DFT results

With DD-PBE0 on HSE06 geometries, we obtain for v<sub>Hf</sub> in baddeleyite-type hafnium oxide (charge -3, spin 1/2, about C1 symmetry, nucleus: Hf with 7 O at 1.95 to 2.28 Å, 4.65 Å from the atom with the most spin) (remark: this charge is never the stable one; the isotropic part lacks core polarization) an isotropic hyperfine coupling constant of ¹⁷⁷Hf of 1.65 MHz and a dipolar ¹⁷⁷Hf hyperfine coupling constant T (A∥ = a<sub>iso</sub> + 2T) of 0.27 MHz.
Calculations on v<sub>Zr</sub> in HZO (Pc, No. 7) (polar orthorhombic phase, Hf and Zr in alternate (001) planes, charge -1, spin 1/2, about C1 symmetry, nucleus: Hf with 7 O at 2.05 to 2.32 Å, 4.18 Å from the atom with the most spin) with DD-PBE0 on HSE06 geometries (remark: the state is in doubt; the isotropic part lacks core polarization) yield an isotropic hyperfine coupling constant of ¹⁷⁷Hf of 1.16 MHz and a dipolar ¹⁷⁷Hf hyperfine coupling constant T (A∥ = a<sub>iso</sub> + 2T) of 0.19 MHz.